DFT results

the reaction [CH3][N]1[Si]2[N]([CH3])[C]12[CH3]* → cyclo[C(CH3)(NCH3)N(CH3)Si]* on Ni/Si-terminated NiSi(010) (axes b < a < c) | RPBE//rev-vdW-DF2 (remark: not checked against measurements; a bond is so stretched that an adsorbate may be little more than its pieces) | reaction energy (each species adsorbed separately) 0.86 eV